First-principles data

Within r2SCAN + SOC, trigonal YSrRbCl6 [P-31c] is found to have a valence spin splitting of 0.00 meV, a valence spin splitting coefficient α of 0.00 eV Å, a conduction spin splitting of 0.00 meV and a conduction spin splitting coefficient α of 0.00 eV Å.
Within r2SCAN + SOC, triclinic Na2Sb5O3S2C2N2F9 [P-1] is found to have a valence spin splitting of 0.00 meV, a valence spin splitting coefficient α of 0.00 eV Å, a conduction spin splitting of 0.00 meV and a conduction spin splitting coefficient α of 0.00 eV Å.
Within r2SCAN + SOC, trigonal SnIBr [P3m1] is found to have a valence spin splitting of 41 meV, a valence spin splitting coefficient α of 0.36 eV Å, a conduction spin splitting of 18 meV and a conduction spin splitting coefficient α of 0.53 eV Å.
Within r2SCAN + SOC, K2AgPSe4 [Fddd] is found to have a valence spin splitting of 0.00 meV, a valence spin splitting coefficient α of 0.00 eV Å, a conduction spin splitting of 0.00 meV and a conduction spin splitting coefficient α of 0.00 eV Å.
Within r2SCAN + SOC, triclinic C16H26Cl2N2O16 [P-1] is found to have a valence spin splitting of 0.00 meV, a valence spin splitting coefficient α of 0.00 eV Å, a conduction spin splitting of 0.00 meV and a conduction spin splitting coefficient α of 0.00 eV Å.
cubic MgRb6Cl8 [Fm-3m] was studied in r2SCAN + SOC, where its valence spin splitting equals 0.00 meV, its valence spin splitting coefficient α equals 0.00 eV Å, its conduction spin splitting equals 0.00 meV and its conduction spin splitting coefficient α equals 0.00 eV Å.
Ba3Sb2O [Pbam] was studied in r2SCAN + SOC, where its valence spin splitting equals 0.00 meV, its valence spin splitting coefficient α equals 0.00 eV Å, its conduction spin splitting equals 0.00 meV and its conduction spin splitting coefficient α equals 0.00 eV Å.
Within r2SCAN + SOC, monoclinic C4H4N2O3 [P2_1/c] is found to have a valence spin splitting of 0.00 meV, a valence spin splitting coefficient α of 0.00 eV Å, a conduction spin splitting of 0.00 meV and a conduction spin splitting coefficient α of 0.00 eV Å.
Within r2SCAN + SOC, monoclinic C8H8O3S [P2_1/c] is found to have a valence spin splitting of 0.00 meV, a valence spin splitting coefficient α of 0.00 eV Å, a conduction spin splitting of 0.00 meV and a conduction spin splitting coefficient α of 0.00 eV Å.
Within r2SCAN + SOC, tetragonal AlAuTe2 [P4_2/m] is found to have a valence spin splitting of 0.00 meV, a valence spin splitting coefficient α of 0.00 eV Å, a conduction spin splitting of 0.00 meV and a conduction spin splitting coefficient α of 0.00 eV Å.
Within r2SCAN + SOC, triclinic W4MgSr6O18 [P1] is found to have a valence spin splitting of 13 meV, a conduction split off energy of 0.20 eV, a conduction spin splitting of 19 meV and a conduction spin splitting coefficient α of 0.10 eV Å.
rhombohedral PuLi2Cs2O6 [R-3m] was studied in r2SCAN + SOC, where its valence spin splitting equals 0.00 meV, its valence spin splitting coefficient α equals 0.00 eV Å, its conduction spin splitting equals 0.00 meV and its conduction spin splitting coefficient α equals 0.00 eV Å.
Within r2SCAN + SOC, orthorhombic ScBaLiTe3 [Cmcm] is found to have a valence spin splitting of 0.00 meV, a valence spin splitting coefficient α of 0.00 eV Å, a conduction spin splitting of 0.00 meV and a conduction spin splitting coefficient α of 0.00 eV Å.
orthorhombic In2SrS4 [Cccm] was studied in r2SCAN + SOC, where its valence spin splitting equals 0.00 meV, its valence spin splitting coefficient α equals 0.00 eV Å, its conduction spin splitting equals 0.00 meV and its conduction spin splitting coefficient α equals 0.00 eV Å.
Within r2SCAN + SOC, tetragonal ordered Sr0.75Ca0.25Se [P4/mmm] is found to have a valence spin splitting of 0.00 meV, a valence spin splitting coefficient α of 0.00 eV Å, a conduction spin splitting of 0.00 meV and a conduction spin splitting coefficient α of 0.00 eV Å.
Within r2SCAN + SOC, triclinic SrBaSi4O4N4 [P1] is found to have a valence spin splitting of 0.00 meV and a conduction spin splitting of 0.00 meV.
monoclinic Bi2YNa3S6 [C2/m] was studied in r2SCAN + SOC, where its valence spin splitting equals 0.00 meV, its valence spin splitting coefficient α equals 0.00 eV Å, its conduction spin splitting equals 0.00 meV and its conduction spin splitting coefficient α equals 0.00 eV Å.
Within r2SCAN + SOC, monoclinic Sn2ZnF6 [C2/m] is found to have a valence spin splitting of 0.00 meV, a valence spin splitting coefficient α of 0.00 eV Å, a conduction spin splitting of 0.00 meV and a conduction spin splitting coefficient α of 0.00 eV Å.
trigonal Bi3TeBr7 [P3m1] was studied in r2SCAN + SOC, where its valence spin splitting equals 130 meV, its conduction spin splitting equals 0.00 meV and its conduction spin splitting coefficient α equals 0.14 eV Å.
Cs3NaW2O8 [P-3m1] was studied in r2SCAN + SOC, where its valence spin splitting equals 0.00 meV, its valence spin splitting coefficient α equals 0.00 eV Å, its conduction spin splitting equals 0.00 meV and its conduction spin splitting coefficient α equals 0.00 eV Å.
Within r2SCAN + SOC, monoclinic Al2Ba2S5 [C2/c] is found to have a valence spin splitting of 0.00 meV, a valence spin splitting coefficient α of 0.00 eV Å, a conduction spin splitting of 0.00 meV and a conduction spin splitting coefficient α of 0.00 eV Å.
Within r2SCAN + SOC, triclinic C9H14CuF3O3S [P-1] is found to have a valence spin splitting of 0.00 meV, a valence spin splitting coefficient α of 0.00 eV Å, a conduction spin splitting of 0.00 meV and a conduction spin splitting coefficient α of 0.00 eV Å.
Within r2SCAN + SOC, tetragonal AlInMgSe4 [I-4] is found to have a valence spin splitting of 0.00 meV, a conduction spin splitting of 0.00 meV and a conduction spin splitting coefficient α of 0.05 eV Å.
Within r2SCAN + SOC, C4H8AgFN8 [P-1] is found to have a valence spin splitting of 0.00 meV, a valence spin splitting coefficient α of 0.00 eV Å, a conduction spin splitting of 0.00 meV and a conduction spin splitting coefficient α of 0.00 eV Å.